Computed values

Within r2SCAN, the 99Ru Mössbauer spectrum of Gd2RuGa6 (Fm-3m, No. 225) is found to have an isomer shift at Ru nuclei with respect to a metallic Ru absorber of -0.50 mm/s.

Within r2SCAN, the 99Ru Mössbauer spectrum of YRu4P12 (Im-3) is found to have an isomer shift at Ru nuclei with respect to a metallic Ru absorber of -0.19 mm/s, a nuclear quadrupole coupling constant of ruthenium of 0.68 mm/s, a principal EFG component V_zz at the Ru site of 8.81 ×10²¹ V/m² and an EFG asymmetry parameter η at the Ru site of 0.00.